First-principles data

We ran ωB97X-D3(BJ) on an intermediate of the gas-phase ligand exchange MoH2Cp2 + AlCl3 → MoH2CpCl + AlCpCl2 (singlet, with both the old and the new bonds) and found that its relative entropy at 298 K and 1 bar (vs. separated reactants) is -174.5 J/(mol K) and its total Hirshfeld charge of the reactant 1 fragment is 0.32 e.
We ran ωB97X-D3(BJ) on the product complex of the gas-phase ligand exchange Pt(CH3)2(cod) + AlH3 → PtH(CH3)(cod) + AlH2(CH3) (singlet; cod: 1,5-cyclooctadiene) and found that its relative entropy at 298 K and 1 bar (vs. separated reactants) is -152.4 J/(mol K), its internuclear distance R(Pt–Al) of the additional bond between the two reactant fragments is 2.51 Å, its Mayer bond order of the additional Pt–Al bond between the two reactants is 0.39, its internuclear distance R(Pt–H) of the additional bond between the two reactant fragments is 1.78 Å, its Mayer bond order of the additional Pt–H bond between the two reactants is 0.42 and its total Hirshfeld charge of the reactant 1 fragment is 0.08 e.
We ran ωB97X-D3(BJ) (ωB97X-V for some structures) on the reactant complex of the gas-phase oxidative addition MoCp(CO)(NO) + HI → MoHCpI(CO)(NO) (singlet) and found that its relative entropy at 298 K and 1 bar (vs. separated reactants) is -141.4 J/(mol K).
We ran ωB97X-D3(BJ) on an intermediate minimum on the potential energy surface for the gas-phase ligand exchange RhCl(PF3)2 + BH3 → RhH(PF3)2 + BH2Cl (singlet, with both the old and the new bonds) and found that its relative entropy at 298 K and 1 bar (vs. separated reactants) is -152.6 J/(mol K), its internuclear distance R(Rh–B) of the additional bond between the two reactant fragments is 2.43 Å, its Mayer bond order of the additional Rh–B bond between the two reactants is 0.23 and its total Hirshfeld charge of the reactant 1 fragment is 0.20 e.
We ran ωB97X-D3(BJ) on an intermediate minimum on the potential energy surface for the gas-phase ligand exchange MoF6 + Al(CH3)2Cl → MoClF5 + Al(CH3)2F (singlet, with both the old and the new bonds) and found that its relative entropy at 298 K and 1 bar (vs. separated reactants) is -173.0 J/(mol K) and its total Hirshfeld charge of the reactant 1 fragment is -0.01 e.
We ran ωB97X-D3(BJ) on the reactant complex of the gas-phase ligand exchange Pt(acac)2 + Zn(C2H5)2 → Pt(C2H5)(acac) + Zn(C2H5)(acac) (singlet; acac: acetylacetonate) and found that its relative entropy at 298 K and 1 bar (vs. separated reactants) is -168.4 J/(mol K) and its total Hirshfeld charge of the reactant 1 fragment is 0.25 e.
We ran ωB97X-D3(BJ) on the product complex of the gas-phase reaction Si(CH3)3(OCH3) + Si(OH)(NH2)3 → Si(CH3)3(OSi(NH2)3) + CH3OH (singlet; second reactant: a molecular model of a silanol on nitride; surface modeled: silicon nitride) and found that its relative entropy at 298 K and 1 bar (vs. separated reactants) is -173.4 J/(mol K) and its total Hirshfeld charge of the reactant 1 fragment is -0.01 e.
When the complex of RhCl2 with SiH3Cl produced in the gas-phase abstraction reaction between RhCl3 and SiH3 (doublet) is calculated with ωB97X-D3(BJ) (remark: a ground state's spin is unsure), the relative entropy at 298 K and 1 bar (vs. separated reactants) is -152.6 J/(mol K).
We ran ωB97X-D3(BJ) on the reactant complex of the gas-phase abstraction Ru(cymene)(tmm) + H → Ru(cyclo[C(CH(CH2)(CH3))CHCHC(CH3)CHCH])(tmm) + H2 (doublet; cymene: p-cymene, tmm: trimethylenemethane) and found that its relative entropy at 298 K and 1 bar (vs. separated reactants) is -66.1 J/(mol K), its total Hirshfeld charge of the reactant 1 fragment is -0.02 e and its summed atomic spin populations Σρ_spin of the reactant 1 fragment is 0.03.
When the product-side complex on the gas-phase ligand-exchange pathway from NbBr5 + AlI3 to NbBr4I + AlBrI2 (singlet) is calculated with ωB97X-D3(BJ), the relative entropy at 298 K and 1 bar (vs. separated reactants) is -181.6 J/(mol K), the internuclear distance R(Br–Al) of the additional bond between the two reactant fragments is 2.38 Å, the Mayer bond order of the additional Br–Al bond between the two reactants is 0.71 and the total Hirshfeld charge of the reactant 1 fragment is 0.16 e.
When the CH3C(O)OH···Si(O)(OSiH3)3 reactant complex on the gas-phase pathway to CH2C(O)OH + Si(OH)(OSiH3)3 (doublet; second reactant: a molecular model of a non-bridging oxygen, which is an Si-O radical; surface modeled: silica) is calculated with ωB97X-D3(BJ), the relative entropy at 298 K and 1 bar (vs. separated reactants) is -203.6 J/(mol K), the additional inter-reactant O–O bond distance is 2.39 Å, the MBO(O–O) for the extra bond between the two reactants is 0.12, the total Hirshfeld charge of the reactant 1 fragment is 0.15 e and the summed atomic spin populations Σρ_spin of the reactant 1 fragment is 0.12.
We ran ωB97X-D3(BJ) on the Al(CH3)3···N2H4 precursor complex on the gas-phase protolysis pathway to Al(NH2NH)(CH3)2 + CH4 (singlet) and found that its relative entropy at 298 K and 1 bar (vs. separated reactants) is -154.9 J/(mol K) and its total Hirshfeld charge of the reactant 1 fragment is -0.30 e.